When Si on Mg's site in clinoenstatite (MgSiO3) (space group P21/c) (site 4e at 0.24 0.01 0.46) is calculated with HSE06 (remark: further charges may be stable), the ZPL for capture of a valence-band hole (initial charge state +1) is 4.09 eV, the structural relaxation energy after a defect of charge +1 captures a hole is 2.23 eV, the avg. phonon energy (h⁺ capture at q = +1) is 68 meV, the lower bound to the Huang-Rhys S factor for hole capture at a centre in charge state +1 is 32.9, the crossing-point barrier for nonradiative multiphonon hole capture by the center in charge state +1 is 0.38 eV and the free-to-bound emission peak (radiative hole capture, initial q = +1) is 1.85 eV.

When a 1:2 ordered perovskite barium cobalt niobate(01-12) slab (top layer half a layer of O, then BaNbO, from the bulk band edges) is calculated with HSE06, the E_vac − E_CBM is 2.22 eV.